Computed values

B2NP (space group P3m1), -1% biaxial strain in the (11-20) plane
functional: DFT (LDA)
total energy per atom referenced to zero strain: 3.406 meV per atom
average in-plane stress (tensile positive): -6.530 GPa

anti-K2NiF4-type Ca4P2O, [001], [110] shear strain component = +1.12%
functional: DFT-PBEsol
total energy per atom referenced to zero strain: 0.343 meV per atom
stress in shear: 0.456 GPa

HfTa2NbC4 (space group Cm, No. 8), (001)-plane biaxial strain: -2.25%, cell clamped out of plane
functional: PET-MAD-S 1.6 (machine-learned potential)
total energy per atom referenced to zero strain: 24.42 meV per atom
average in-plane stress (tensile positive): -16.09 GPa

PdAuSn8 (space group C222, No. 21), [001], [100] shear strain component = +3.38%
functional: PET-OMAD-S (machine-learned potential)
total energy per atom referenced to zero strain: 3.066 meV per atom
stress in shear: 1.198 GPa

As4S4TeSe (space group Imm2, No. 44), uniaxial [100] strain of +3%, laterally clamped
functional: DFT (LDA)
remark: doubtful: it relaxed to a cell whose proportions differ from the given one's by over 8%
total energy per atom referenced to zero strain: 6.371 meV per atom
stress along the uniaxial loading direction (positive for tension): 2.739 GPa

Sc2AlN3 (space group I4/mmm, No. 139), (110)-plane biaxial strain: +2.4%, cell clamped out of plane
functional: DFT (LDA)
total energy per atom referenced to zero strain: 18.53 meV per atom
average in-plane stress (tensile positive): 11.75 GPa

In4P3Sb (space group Amm2), +1.2% uniaxial strain along [010]
functional: GFN1-xTB (tight binding)
total energy per atom referenced to zero strain: 0.668 meV per atom
stress along the uniaxial loading direction (positive for tension): 0.662 GPa

Sn5Ge3Si4 (space group P3m1, No. 156), uniaxial [1-100] strain of -4.5%, laterally clamped
functional: HSEsol
remark: doubtful: it includes the strain energy of another functional's geometry
total energy per atom referenced to zero strain: 19.72 meV per atom